[r2SCAN] amorphous InGaZnO4 (a-InGaZnO4), O atom (bonded to 3 In and 1 Ga; to 2 In and 1 Ga without the defect; 3.28 Å from the defect) at interstitial H (charge -1; as a hydroxyl; nearest metals Ga at 2.4 Å, In at 2.5 Å, In at 2.7 Å, In at 2.9 Å and In at 3.1 Å) (remark: not checked against measurements; a learned potential made the glass; metals trap two of the electrons, and in HSE06 such forms are almost never as stable as charge +1; includes a lasting rearrangement of the glass; without the cell's charged background, about 0.2 eV higher per unit of positive charge; with the core hole its sign may differ): initial-state O 1s core-level shift (CLS) from the mean O binding energy in the defect-free film = 0.62 eV, initial-state O 1s core-level binding energy shift relative to the same atom in the defect-free structure = 0.61 eV